DFT-PBEsol gives a (100) superlattice of rutile TiO2 and GeO2 (3 and 1 cation planes in turn, stress-free, space group P2/m, the ideal rutile cell's axes, single domain at 0 K and fixed strain) (remark: the same calculation in r2SCAN+rVV10 missed its lab check; undoped rutile TiO2 comes out much too soft) an out-of-plane εr between E = ±1 MV/cm of 55.9, an induced polarization perpendicular to the layers at E = 1 MV/cm of 4.86 μC/cm2 and an energy stored per unit volume at 1 MV/cm along the layer normal of 2.41 J/cm³.
r²SCAN+rVV10 with PBEsol's Born charges and ε∞ gives perovskite SrHfO3 with 1 Sr for Hf and 1 O vacancy in 8 formula units (lowest arrangement found, stress-free, space group P1, pseudocubic axes a ≤ b ≤ c, single domain at 0 K and fixed strain) (remark: not checked against measurements) an effective dielectric constant along the b axis over a ±1 MV/cm field range of 28.5, a polarization change ΔP along b under a field of 1 MV/cm applied in the stiffer sense of 2.42 μC/cm2, a b-axis energy storage density (ESD) at 1 MV/cm in the stiffer sense of 1.21 J/cm³, an induced polarization ΔP at E = 1 MV/cm in the more polarizable sense of b of 2.45 μC/cm2 and a dielectric energy density at 1 MV/cm applied in the more easily polarised sense of the b axis of 1.22 J/cm³.
DFT-PBEsol predicts that perovskite-type BaTiO3 ((001) film at -1% biaxial strain, space group Cm, pseudocubic axes a ≤ b, single domain at 0 K and fixed strain) (remark: the same calculation in r2SCAN+rVV10 missed its lab check; functionals give different space groups; the cell is polar, so this may be a frozen ferroelectric's response) has an out-of-plane εr between E = −1 and +1 MV/cm of 32.4, an induced OOP polarization at 1 MV/cm (dielectrically stiffer sense) of 2.64 μC/cm2 and an ESD (1 MV/cm, field normal to film, stiffer sense) of 1.29 J/cm³.
DFT-PBEsol gives perovskite-type LaScO3 (Pnma cell relaxed at zero pressure then held fixed, pseudocubic frame with a ≤ b ≤ c, single-domain state at 0 K) (remark: not checked against measurements) a ΔD/(ε0 ΔE) along a between E = ±1 MV/cm of 32.3, a field-induced polarization along a at 1 MV/cm of 2.77 μC/cm2 and an ESD at 1 MV/cm along a of 1.38 J/cm³.
r²SCAN+rVV10 with PBEsol's Born charges and ε∞ predicts that a (101) superlattice of rutile TiO2 and SiO2 (2 and 1 cation planes in turn, stress-free, space group P21/c, the ideal rutile cell's axes, single domain at 0 K and fixed strain) (remark: this method missed its lab check; undoped rutile TiO2 comes out much too soft) has an out-of-plane εr between E = ±1 MV/cm of 39.6, an induced polarization perpendicular to the layers at E = 1 MV/cm of 3.41 μC/cm2 and an energy stored per unit volume at 1 MV/cm along the layer normal of 1.70 J/cm³.
DFT-PBEsol predicts that perovskite SrHfO3:La,N (1 La_Sr + 1 N_O per 8 f.u.) (lowest-energy config. found, stress = 0, SG Pm, pseudocubic a ≤ b ≤ c, single domain, 0 K, const. strain) (remark: not checked against measurements; the cell is polar, so this may be a frozen ferroelectric's response) has an effective dielectric constant along the c axis over a ±1 MV/cm field range of 33.4, an electric-field-induced polarisation in the c direction at 1 MV/cm of 2.87 μC/cm2 and a charged energy density for a c-axis field of 1 MV/cm of 1.44 J/cm³.
DFT (LDA) predicts that rutile TiO2 with 1 Ti replaced by Sn in a supercell of 8 formula units (coherent (110) film at -2% biaxial strain, one C2/m domain, ideal rutile axes chosen so that a ≤ b, 0 K, strain held constant) (remark: the same calculation in r2SCAN+rVV10 missed its lab check; the field probably drives it into or near another form; undoped rutile TiO2 comes out much too soft) has an out-of-plane εr between E = −1 and +1 MV/cm of 272, an induced polarization along the film normal at E = 1 MV/cm of 23.97 μC/cm2 and a dielectric energy storage density under a field of 1 MV/cm perpendicular to the film of 13.15 J/cm³.
DFT (LDA) predicts that rutile TiO2 ((111) film strained 50% of the way to the lattice of MoO2, space group C2/c, the ideal rutile cell's axes a ≤ b, single domain at 0 K and fixed strain) (remark: the same calculation in r2SCAN+rVV10 missed its lab check; undoped rutile TiO2 comes out much too soft) has an out-of-plane εr between E = −1 and +1 MV/cm of 167, an induced polarization along the film normal at E = 1 MV/cm of 14.70 μC/cm2 and a dielectric energy storage density under a field of 1 MV/cm perpendicular to the film of 7.11 J/cm³.
DFT-PBEsol predicts that a perovskite cell of 8 SrTiO3 units with 4 of its strontium atoms replaced by calcium (one quasi-random cell, (001) film clamped to the lattice of SrRuO3, space group Pm, pseudocubic axes a ≤ b, single domain at 0 K and fixed strain) (remark: the same calculation in r2SCAN+rVV10 missed its lab check; the perovskite cell's tilts and polarity may come from its cation order; for one orientation of the dopants; the cell is polar, so this may be a frozen ferroelectric's response; omits the quantum motion that keeps real SrTiO3 non-polar) has an out-of-plane εr between E = −1 and +1 MV/cm of 95.6, an induced polarization along the film normal at E = 1 MV/cm of 8.38 μC/cm2 and a dielectric energy storage density under a field of 1 MV/cm perpendicular to the film of 4.16 J/cm³.
DFT-PBEsol gives rutile TiO2 with 1 Al for Ti and 1 F for O in 8 formula units (lowest arrangement found, (001) film at -2% biaxial strain, space group Cm, the ideal rutile cell's axes a ≤ b, single domain at 0 K and fixed strain) (remark: the same calculation in r2SCAN+rVV10 missed its lab check; undoped rutile TiO2 comes out much too soft) an out-of-plane εr between E = −1 and +1 MV/cm of 120, an induced OOP polarization at 1 MV/cm (dielectrically stiffer sense) of 9.84 μC/cm2 and an ESD (1 MV/cm, field normal to film, stiffer sense) of 4.62 J/cm³.
DFT (LDA) gives NaCl-type MgO with 2 Be substituted for Mg per 16 formula units (one quasi-random cell, (001) film clamped to the lattice of VN, space group P1, pseudocubic axes a ≤ b, single domain at 0 K and fixed strain) (remark: not checked against measurements; r2SCAN+rVV10 misses the rise in permittivity seen in real (Be,Mg)O films) an out-of-plane εr between E = −1 and +1 MV/cm of 11.7, an induced OOP polarization at 1 MV/cm (dielectrically stiffer sense) of 0.94 μC/cm2 and an ESD (1 MV/cm, field normal to film, stiffer sense) of 0.47 J/cm³.
r²SCAN+rVV10 with PBEsol's Born charges and ε∞ gives a (001) superlattice of anatase TiO2 and SiO2 (1 and 1 cation planes in turn, stress-free, space group I-4m2, the ideal anatase cell's axes a ≤ b, single domain at 0 K and fixed strain) (remark: this method missed its lab check) an out-of-plane εr between E = ±1 MV/cm of 11.8, an induced polarization perpendicular to the layers at E = 1 MV/cm of 0.96 μC/cm2 and an energy stored per unit volume at 1 MV/cm along the layer normal of 0.48 J/cm³.
DFT-PBEsol predicts that Hf-doped anatase TiO2 (1 Hf replacing Ti per 8 f.u.) (film with 0% equibiaxial strain in the (001) plane, P-42m symmetry, ideal anatase axes ordered a ≤ b, monodomain, cell fully clamped, 0 K) (remark: the same calculation in r2SCAN+rVV10 missed its lab check) has an out-of-plane εr between E = −1 and +1 MV/cm of 26.7, an induced polarization along the film normal at E = 1 MV/cm of 2.27 μC/cm2 and a dielectric energy storage density under a field of 1 MV/cm perpendicular to the film of 1.14 J/cm³.
DFT (LDA) gives anatase-phase TiO2 with tungsten substituting for 2 of the titanium atoms and 1 titanium vacancy in 8 formula units (lowest-energy configuration found, relaxed to zero stress, space group P2, parent anatase axes with a ≤ b, single domain at 0 K and constant strain) (remark: the same calculation in r2SCAN+rVV10 missed its lab check) an effective dielectric constant along the b axis over a ±1 MV/cm field range of 52.4, a polarization change ΔP along b under a field of 1 MV/cm applied in the stiffer sense of 4.08 μC/cm2, a b-axis energy storage density (ESD) at 1 MV/cm in the stiffer sense of 1.98 J/cm³, an induced polarization ΔP at E = 1 MV/cm in the more polarizable sense of b of 5.01 μC/cm2 and a dielectric energy density at 1 MV/cm applied in the more easily polarised sense of the b axis of 2.58 J/cm³.
r²SCAN+rVV10 with PBEsol's Born charges and ε∞ gives TiO2 crystallized in the anatase phase ((101) epilayer, in-plane biaxial strain +2%, space group C2/m, anatase prototype axes, monodomain, strain clamped, T = 0 K) (remark: this method missed its lab check) an out-of-plane εr between E = −1 and +1 MV/cm of 46.4, an induced polarization along the film normal at E = 1 MV/cm of 4.02 μC/cm2 and a dielectric energy storage density under a field of 1 MV/cm perpendicular to the film of 2.01 J/cm³.
DFT-PBEsol gives rutile TiO2 with 1 Ti replaced by Zr in a supercell of 8 formula units (single-domain (101) layer strained to match MoO2 in plane, P1 symmetry, axes labeled as in ideal rutile, cell shape and volume fixed, T = 0 K) (remark: the same calculation in r2SCAN+rVV10 missed its lab check; for one orientation of the dopants; the cell is polar, so this may be a frozen ferroelectric's response; undoped rutile TiO2 comes out much too soft) an out-of-plane εr between E = −1 and +1 MV/cm of 150, an induced OOP polarization at 1 MV/cm (dielectrically stiffer sense) of 12.40 μC/cm2 and an ESD (1 MV/cm, field normal to film, stiffer sense) of 5.95 J/cm³.
DFT (LDA) predicts that TiO2 in the rutile structure with Al on 4 of the Ti sites and vacancies on 2 of the O sites in 8 formula units (stress-free P1 phase, most stable arrangement tested, ideal rutile frame with a ≤ b, single-domain state at fixed strain and 0 K) (remark: the same calculation in r2SCAN+rVV10 missed its lab check; the rutile cell is probably only metastable; undoped rutile TiO2 comes out much too soft) has an effective dielectric constant along the b axis over a ±1 MV/cm field range of 26.4, a polarization change ΔP along b under a field of 1 MV/cm applied in the stiffer sense of 2.23 μC/cm2, a b-axis energy storage density (ESD) at 1 MV/cm in the stiffer sense of 1.11 J/cm³, an induced polarization ΔP at E = 1 MV/cm in the more polarizable sense of b of 2.27 μC/cm2 and a dielectric energy density at 1 MV/cm applied in the more easily polarised sense of the b axis of 1.13 J/cm³.
DFT-PBEsol gives a rutile TiO2 supercell (8 formula units) with 1 Al substituting for Ti and 1 F for O (fully strained single-domain (110) epilayer on MoO2, lowest-energy configuration sampled, SG P1, axes as in ideal rutile, a ≤ b, at 0 K and constant strain) (remark: the same calculation in r2SCAN+rVV10 missed its lab check; the cell is polar, so this may be a frozen ferroelectric's response; undoped rutile TiO2 comes out much too soft) an out-of-plane εr between E = −1 and +1 MV/cm of 55.6, an induced OOP polarization at 1 MV/cm (dielectrically stiffer sense) of 4.42 μC/cm2 and an ESD (1 MV/cm, field normal to film, stiffer sense) of 2.15 J/cm³.
r²SCAN+rVV10 with PBEsol's Born charges and ε∞ gives SrTiO3 perovskite (1 Y replacing Ti, 1 H interstitial, 4-f.u. cell) (most favorable arrangement found, cell and ions relaxed, space group P1, pseudo-cubic axes with a ≤ b ≤ c, monodomain fixed-strain response at 0 K) (remark: this method missed its lab check; the cell is polar, so this may be a frozen ferroelectric's response; omits the quantum motion that keeps real SrTiO3 non-polar) a ΔD/(ε0 ΔE) along a between E = ±1 MV/cm of 72.5, a field-induced polarization along a at 1 MV/cm (stiffer sense) of 5.78 μC/cm2, an energy storage density (ESD) at 1 MV/cm in the stiffer of the ±a directions of 2.74 J/cm³, a field-induced polarization along a at 1 MV/cm (softer sense) of 6.89 μC/cm2 and a stored energy density ∫E dP from 0 to 1 MV/cm along a, in the softer sense of 3.36 J/cm³.
DFT-PBEsol gives TiO2 with a rutile-type crystal structure (I-4 film in (001) orientation, strained toward WO2 by 50% of the lattice mismatch, ideal rutile axes labeled so that a ≤ b, one domain, fixed lattice vectors, T = 0 K) (remark: the same calculation in r2SCAN+rVV10 missed its lab check; undoped rutile TiO2 comes out much too soft) an out-of-plane εr between E = −1 and +1 MV/cm of 209, an induced polarization along the film normal at E = 1 MV/cm of 18.39 μC/cm2 and a dielectric energy storage density under a field of 1 MV/cm perpendicular to the film of 9.54 J/cm³.
DFT-PBEsol predicts that a perovskite cell of 8 SrTiO3 units with 7 of its strontium atoms replaced by barium (single-domain crystal at 0 K modeled by one zero-stress SQS, strain held fixed, space group R3m, pseudocubic lattice constants a ≤ b ≤ c) (remark: the same calculation in r2SCAN+rVV10 missed its lab check; seems to include a switch that may be irreversible; the cell is polar, so this may be a frozen ferroelectric's response; omits the quantum motion that keeps real SrTiO3 non-polar) has an effective dielectric constant along the c axis over a ±1 MV/cm field range of 284, an induced dipole moment per unit volume at 1 MV/cm along +c or −c, whichever is dielectrically stiffer of 4.70 μC/cm2, a charged energy density at 1 MV/cm along c, in the less polarisable sense of 2.21 J/cm³, a field-induced polarization at 1 MV/cm along c (softer field polarity) of 45.47 μC/cm2 and a volumetric energy density stored on charging to 1 MV/cm along c with the softer bias polarity of 4.78 J/cm³.
DFT (LDA) predicts that rutile TiO2 with 4 Al for Ti and 4 Sb for Ti in 8 formula units (lowest arrangement found, stress-free, space group P-421m, the ideal rutile cell's axes a ≤ b, single domain at 0 K and fixed strain) (remark: the same calculation in r2SCAN+rVV10 missed its lab check; undoped rutile TiO2 comes out much too soft) has an effective dielectric constant along the b axis over a ±1 MV/cm field range of 11.7, a b-axis polarisation at 1 MV/cm relative to zero field of 0.95 μC/cm2 and a dielectric energy density at an applied field of 1 MV/cm in the b direction of 0.47 J/cm³.
r²SCAN+rVV10 with PBEsol's Born charges and ε∞ gives the 4-formula-unit perovskite SrTiO3 cell containing 2 H in interstitial positions and 1 vacant Sr site (minimum-energy arrangement among those tried, cell and ions relaxed to zero stress, Cm, pseudocubic directions a ≤ b ≤ c, single-domain state, fixed cell, 0 K) (remark: this method missed its lab check; seems to include a switch that may be irreversible; the cell is polar, so this may be a frozen ferroelectric's response; omits the quantum motion that keeps real SrTiO3 non-polar) a ΔD/(ε0 ΔE) along a between E = ±1 MV/cm of 245, a field-induced polarization along a at 1 MV/cm (stiffer sense) of 6.38 μC/cm2, an energy storage density (ESD) at 1 MV/cm in the stiffer of the ±a directions of 2.86 J/cm³, a field-induced polarization along a at 1 MV/cm (softer sense) of 36.81 μC/cm2 and a stored energy density ∫E dP from 0 to 1 MV/cm along a, in the softer sense of 3.24 J/cm³.
DFT-PBEsol gives anatase TiO2 with 1 C for Ti in 8 formula units (stress-free, space group P1, the ideal anatase cell's axes a ≤ b, single domain at 0 K and fixed strain) (remark: the same calculation in r2SCAN+rVV10 missed its lab check; the cell is polar, so this may be a frozen ferroelectric's response) an effective dielectric constant along the b axis over a ±1 MV/cm field range of 44.5, a polarization change ΔP along b under a field of 1 MV/cm applied in the stiffer sense of 3.54 μC/cm2, a b-axis energy storage density (ESD) at 1 MV/cm in the stiffer sense of 1.72 J/cm³, an induced polarization ΔP at E = 1 MV/cm in the more polarizable sense of b of 4.17 μC/cm2 and a dielectric energy density at 1 MV/cm applied in the more easily polarised sense of the b axis of 2.12 J/cm³.